First-principles data

Task: estimate the rev-vdW-DF2 result for BH2Cl on Rh(111) (remark: some starts fell apart, so it may be short-lived).
Answer: shortest interfacial B–Rh bond, adsorbate B to surface Rh 2.11 Å, shortest interfacial H–Rh bond, adsorbate H to surface Rh 1.70 Å, shortest interfacial Cl–Rh bond, adsorbate Cl to surface Rh 2.63 Å, intra-adsorbate B–H bond length 1.40 Å and intra-adsorbate B–Cl bond length 1.83 Å